Computed values

r2SCAN ΔSCF predicts that an In atom (with a share of the trapped electrons; neighbours O at 2.23, 2.31 and 2.32 Å; nearest metal Zn at 3.07 Å; 4.09 Å from the defect) at interstitial H (charge -1; as a hydroxyl; nearest metals Zn at 2.3 Å, In at 2.5 Å, Zn at 2.6 Å, In at 2.8 Å and In at 2.8 Å) in amorphous In-Ga-Zn oxide (In:Ga:Zn = 2:1:3) (remark: not checked against measurements; a learned potential made the glass; it may ionize in a larger cell; metals trap two of the electrons, and in HSE06 such forms are almost never as stable as charge +1; without the cell's charged background, about 0.2 eV higher per unit of positive charge) has a core-level In 3d binding-energy shift (relative to its element's mean in the defect-free film) of -0.71 eV.
rev-vdW-DF2 gives the reaction (MeCp)* → cyclo[C(CH2)CHCHCHCH]* + H* on Si-terminated ZrSi2(021) (axes c < a < b) (remark: not checked against measurements) a reaction energy (each species adsorbed separately) of -0.42 eV.
a mean-field microkinetic model on rev-vdW-DF2 (worse than guessing on published processes) gives Mo-on-Mo(321) thermal ALD (MoO2(acac)2 → H2) (doses: 10 Pa for 2 s then 100 Pa for 10 s, with 5 s purges, acac: acetylacetonate) (remark: this model missed its lab check; every site acts as a step edge in the model; the precursor already loosens a ligand as it lands; the model has no sink for the precursor's carbon, so any that stays limits growth; saturation is unsure, as dense layers rebuild the surface; no growth of Mo, with solid C favoured; that may be false, as this functional puts deposition too far uphill) a net Mo growth per cycle (200 °C) of 0.00 atoms/nm².
DD-PBE0 on HSE06 geometries predicts that Al on Ga's site next to Fe on Ga's site in wurtzite GaN [P63mc] (charge 0, spin 5/2, about C1 symmetry, nucleus: Al with 4 N at 1.89 to 1.91 Å, part of the defect, 3.18 Å from the atom with the most spin) (remark: the isotropic part lacks core polarization) has an isotropic ²⁷Al hyperfine coupling a of 2.67 MHz and an axial ²⁷Al hyperfine coupling b (A∥ = a + 2b) of 0.64 MHz.
DFT (PBEsol) predicts that Si randomly substituted for Ca in CaSi [Cmcm, No. 63] (6.2 per 100 lattice sites, or 12% of the Ca sites) (remark: many defects may have changed form on relaxing) has a density of 2.44 g/cm³ and a volume change from the perfect crystal with as many sites (uncertain by 0.5 points or more) of -1.7 %.
r2SCAN+rVV10 predicts that one H2O molecule in amorphous Na2Si2O5 (at one cell's lowest site, centred 2.34 Å from the nearest atom of the undisturbed glass, closest contact H to O 1.58 Å, at rest) (remark: a learned potential made the glass; for the intact gas, which may also react with the glass) has a Bader charge of the molecule of -0.09 e, a longest bond length in the molecule of 1.008 Å, a largest displacement of an atom of the glass of 0.23 Å and a strain energy of the glass of 0.19 eV.
rev-vdW-DF2 predicts that an ordered monolayer of the phosphonic acid C11H25O4P (R-PO(OH)2 → RPO3H* + ½ H2, R = 11-hydroxyundecyl) on unmodified TiN (100) surface (3.74 molecules per nm², 1 per cell) (remark: this kind of calculation missed its lab check; such changes were mostly too negative) has a change in work function on coating of 1.04 eV.
LAK on r2SCAN geometries predicts that an H on metal at an O vacancy holding one H (charge -1; with two electrons trapped on metals) in amorphous indium gallium zinc oxide with an atomic ratio of In:Ga:Zn = 2:1:1 (remark: such values missed their lab check, which had only other elements; a learned potential made the glass; most sites may ionize in a larger cell; some sites aren't minima in HSE06; some sites include a lasting rearrangement of the glass; most sites are probably less stable than at charge +1) has a size of the quadrupole coupling C_Q of ²H (mean over the 5 sites where it's bonded to 1 In and 1 Ga) of 0.070 MHz, a size of the quadrupole coupling C_Q of ²H (mean over the 7 sites where it's bonded to 1 In and 1 Zn) of 0.061 MHz and a size of the quadrupole coupling C_Q of ²H (mean over the 3 sites where it's bonded to 1 In and 2 Zn) of 0.042 MHz.
HSE06 hybrid DFT predicts that the Nb_Hf–Si_Hf center in monoclinic HfO2 (charge 0, spin 1/2, about C1 symmetry, nucleus: O with 2 Hf at 2.04 to 2.10 Å and 1 Nb at 2.07 Å, 2.07 Å from the atom with the most spin) has an isotropic ¹⁷O hyperfine coupling a of 3.42 MHz, an axial ¹⁷O hyperfine coupling b (A∥ = a + 2b) of -3.45 MHz, a quadrupole coupling eQVzz/h of ¹⁷O of -1.51 MHz, a field-gradient asymmetry η of 0.75, a net spin on the atom (in its Voronoi cell) of 0.034 electrons and a net p spin on the atom (in its PAW sphere) of 0.005 electrons.
DFT-LDA gives the P21/c monoclinic phase of Hf0.5Zr0.5O2 with Al dopants on 3.12% of cation sites and P co-dopants on 3.12% (stress-free, one quasi-random Hf15Zr15AlPO64 cell) a mean static permittivity (at fixed strain) of 18.1, a lowest principal static permittivity (at fixed strain) of 15.3, a middle principal static permittivity (at fixed strain) of 18.6 and a highest principal static permittivity (at fixed strain) of 20.4.
r2SCAN meta-GGA gives Ta substituting for Ti at the (131) twin boundary in C54 TiSi2 (1.37 solute atoms per nm², with a the shortest axis and c the longest) (remark: the solute's site lies off the boundary plane) a shortest Ta-Si distance of 2.58 Å, a shortest Ta-Ti distance of 3.15 Å, a Bader charge of the Ta solute of 0.90 e and an expansion normal to the boundary, relative to the clean one of 0.02 Å.
HSE06 ΔSCF on r2SCAN geometries gives an In atom (neighbours O at 2.12, 2.14, 2.14, 2.16, 2.22 and 2.43 Å; nearest metal Ga at 3.09 Å; 3.91 Å from the defect) at interstitial H (charge +1; as a hydroxyl; nearest metals Ga at 2.5 Å, Ga at 2.6 Å, In at 2.8 Å, Ga at 2.8 Å and Ga at 2.8 Å) in amorphous In-Ga oxide (In:Ga = 1:5) (remark: not checked against measurements; a learned potential made the glass; includes a lasting rearrangement of the glass; without the cell's charged background, about 0.2 eV higher per unit of positive charge) a core-level In 3d binding-energy shift (relative to its element's mean in the defect-free film) of -0.38 eV.
r2SCAN + Kubo-Greenwood on PBEsol geometries gives randomly placed Ru atoms on Hf sites in HfN [Fm-3m] (2.9 per 100 lattice sites, or 6% of the Hf sites, atoms at rest, averaged over directions) (remark: over 15% unsure, as the sampled cells differ; many defects may have changed form on relaxing) a residual resistivity of 38.2 μΩ cm and a residual resistivity per defect concentration of 13 μΩ cm per % of sites.
PBEsol on HSE06 geometries predicts that a W_Si center in β-CSi (3C polytype, charge +1, spin 1/2, about D2d symmetry) (remark: not a gapped ground state in this method) has a net spin on all the C atoms of 0.19 electrons, a net spin on all the Si atoms of 0.29 electrons and a net spin on all the W atoms of 0.52 electrons.
RPBE//rev-vdW-DF2 predicts that the reaction SiH(CH3)3* → Si(CH3)3* + H* on Pt(111) (remark: the path may rise further; it probably has a faster way to split; only an estimate, as no saddle converged; the reactant is unbound in this method, so this means little) has an activation barrier from the adsorbed reactant of 0.69 eV.
PBEsol on rescaled r2SCAN geometries gives interstitial O paired with Mg substituting for Ru in Ru [P63/mmc, No. 194] (96-site supercell) (remark: not checked against measurements; only an order of magnitude, with no vibrational entropy) a log10 of the equilibrium pairing constant (the pairs' concentration over the product of the lone atoms', all per host atom, in dilute solution at 100 °C) of 14.6 and a log10 of the equilibrium pairing constant (the pairs' concentration over the product of the lone atoms', all per host atom, in dilute solution at 400 °C) of 8.1.